First-principles data

Mn2CoNi in Pmmm, -1.2% (010) biaxial strain; DFT-PBE; volume: 11.1 Å³ per atom